crystal & space group & method & cell volume per atom [Å³ per atom] \\
\hline
orthorhombic Co$_{2}$ErBP & Cmcm & PBE & 12.9 \\